First-principles data

| Formula | Symmetry | System | Functional | Remark | Result |
|---|---|---|---|---|---|
| tetragonal IrPtNi<sub>2</sub>Al<sub>4</sub> | No. 107 | - | AM05 | - | density of states within about 0.2 eV of the Fermi level 0.451 states/eV per atom |
| cubic TaPt<sub>2</sub> | No. 227 | - | DFT-r2SCAN | doubtful | bulk modulus 277 GPa |
| HfNi2Zn | P4/mmm | - | rVV10 | - | formation energy -0.36 eV/atom |
| CsCl-type rhodium aluminide | - | biaxially strained by +2% in the (110) plane | DFT-HSE06 | - | density of states within about 0.2 eV of the Fermi level 0.188 states/eV per atom; mean Fermi velocity 7.716 10⁵ m/s |
| rhombohedral GaCoF<sub>6</sub> | No. 148 | in the unit cell of CrCoF<sub>6</sub> | DFT-r2SCAN | - | mean distance to the nearest neighbour 1.893 Å; mean distance from the Ga site to its 6 nearest neighbours 1.890 Å |
| hexagonal Fe<sub>3</sub>InSn<sub>2</sub> | No. 191 | - | DFT-PBEsol | not the ground state | volume 17.2 Å³/atom |
| rhombohedral Ta<sub>7</sub>Pd<sub>6</sub> | No. 166 | - | EAM (force field) | - | bulk modulus 193 GPa |
| rhombohedral LaH<sub>2</sub>I | No. 166 | - | r²SCAN+D3(BJ) | - | shear modulus (Hill average) 20.12 GPa; Young's modulus (Hill average) 49.87 GPa; elastic constant C11 101.4 GPa; elastic constant C12 26.03 GPa; elastic constant C13 7.54 GPa |